Simulation summary

Formula	Symmetry	Case	Functional	Remark	Seebeck coefficient at 600 K and a carrier concentration of 1e+18 cm⁻³ [μV/K]	Seebeck coefficient at 600 K and a carrier concentration of 1e+19 cm⁻³ [μV/K]	Seebeck coefficient at 600 K and a carrier concentration of 1e+20 cm⁻³ [μV/K]	Seebeck coefficient at 600 K and a carrier concentration of 1e+21 cm⁻³ [μV/K]
SnInScF6	P3m1	holes	r2SCAN+SOC	The holes are so heavy that they may hop rather than move in bands, which the calculation assumes	793	595	396	196